GGA-PBE gives the (10-10) surface of Mg3SeTe2 (P63mc) (3.9 Å film) a specific surface energy of 0.26 J/m². GGA-PBE gives a (001)-oriented MnFe$_2$CoNi$_2$ surface (P2/m) (film thickness 12.2 Å) a specific surface energy of 1.84 J/m². PET-MAD-S 1.6 (machine-learned potential) gives a (11$\bar{2}$0)-oriented In$_5$P$_2$As$_3$ surface (R3m) (film thickness 4.3 Å) a specific surface energy of 0.52 J/m². PBE+D4 predicts that a (110)-oriented β-cristobalite silica surface (I$\bar{4}$2d) (film thickness 7.1 Å) has a specific surface energy of 2.08 J/m². Measurements on SiO2 (amorphous) find a mean surface energy of 0.259 J/m² (296 K, surface enthalpy, dried precipitated silica gel, heat of solution calorimetry). GGA-PBEsol gives the (100) surface of TiMoGe2Si2 (C2) (4.2 Å film) (remark: doubtful: it includes the strain energy of another functional's geometry) a specific surface energy of 1.51 J/m². MACE-MPA-0 (machine-learned potential) predicts that a (11$\bar{2}$0)-oriented GeSiCSn surface (P3m1) (film thickness 3.7 Å) has a specific surface energy of 0.81 J/m². RPBE predicts that a (101)-oriented L10 NiFe surface (film thickness 12.1 Å) (remark: doubtful: it includes the strain energy of another functional's geometry) has a specific surface energy of 2.15 J/m². GGA-PBEsol gives the (11-20) surface of Pb3S2Se (P-3m1) (4.2 Å film) a specific surface energy of 0.26 J/m². SevenNet-l3i5 (machine-learned potential) predicts that a (110)-oriented calcium sulfate surface (F$\bar{4}$3m) (film thickness 9.1 Å) has a specific surface energy of 0.42 J/m². PET-OMAD-S+D3(BJ) (machine-learned potential) predicts that a (100)-oriented Sr$_2$Ca$_2$SiGe surface (Pmn2$_1$) (film thickness 9.8 Å) has a specific surface energy of 0.98 J/m². LDA predicts that a (001)-oriented Co$_2$GeSi surface (P2$_1$) (film thickness 13.4 Å) has a specific surface energy of 2.37 J/m². TPSS predicts that a (100)-oriented Al$_3$As$_2$Sb surface (Imm2) (film thickness 10.3 Å) (remark: doubtful: it includes the strain energy of another functional's geometry) has a specific surface energy of 0.64 J/m².